Simulation summary

r2SCAN run on an SnS-type monolayer of Sn2STe (Sn and S above, Sn and Te below), in a form with no polar shift, on its own relaxed lattice (remark: not checked against measurements; the gap closes away from the polar form, so it's sensitive to the k-mesh) finished: energy referenced to the polar state = 173.75 meV per 4-atom cell